Simulation summary

With HISS, we obtain for Y2CuZn4Ga3 (space group P-4m2) a mean atomic volume of 17.9 Å³/atom.
Calculations on Ba2PbSn2O7 (space group I4/mmm) (at 10 gigapascals) with hybrid DFT (HSE06) yield a calculated Eg of 4.51 eV.
With r2SCAN+SOC, we obtain for ReFe2Al (space group F-43m) a net magnetic moment μ of 1.20 μB/atom.
Calculations on GeClI (space group Pnma) with DFT (LDA) (remark: doubtful: it includes the strain energy of another functional's geometry) yield an E_f of -0.79 eV atom⁻¹.
With DFT-PBEsol, we obtain for SrAu2Ga2 (space group P4/nmm) (at 1 gigapascals) a D(E) averaged from about 0.2 eV below to about 0.2 eV above EF of 0.436 states/eV per atom.
Calculations on TiN (titanium(III) nitride) (space group P-6m2) with DFT-PBEsol yield an incompressibility of 274 GPa. When TiN (Fm-3m) is measured, the bulk modulus is 277 GPa.
With DFT (r2SCAN), we obtain for ZrTi2V (space group P4/mmm) a volumetric mass density of 5.575 g/cm^3, a mean NN distance of 2.767 Å, a cell length a of 3.257 Å, a c of 6.678 Å and an average of the 8 shortest interatomic distances from the V site of 2.680 Å.
With mBEEF, we obtain for Nb7Ru (space group Im-3m) (+4.5% uniaxial strain along [001]) a D(E) averaged from about 0.2 eV below to about 0.2 eV above EF of 1.003 states/eV per atom.
Calculations on HfPdNiAl (space group P-3m1) with DFT (r2SCAN) yield a cell length a of 4.150 Å, a c of 8.310 Å, a volumetric mass density of 9.931 g/cm^3, a mean NN distance of 2.524 Å and a shortest interatomic distance involving Pd of 2.522 Å.
With DFT (r2SCAN), we obtain for Ca4Zr3O10 (space group I4/mmm) an electron effective mass of 0.55 m0.
With DFT (r2SCAN), we obtain for Ga2SSe2 (space group Cc) a mean atomic volume of 24.3 Å³/atom.
Calculations on BiSF (space group P63mc) (on the lattice of BiSeF) with r2SCAN+D3(BJ) yield a directional harmonic mean hole mass ⟨1/mh*⟩⁻¹ of 0.842 m0, an isotropic shear modulus μ (Hill approximation) of 12.47 GPa, a Young's modulus (Voigt–Reuss–Hill average) of 31.22 GPa, a C11 of 93.27 GPa and a C12 of 28.30 GPa.